{"compound": "MgFeO3 (magnesium iron oxide)", "space_group": "R-3", "method": "r2SCAN+rVV10", "magnetic moment per atom [μB per atom]": 0.40}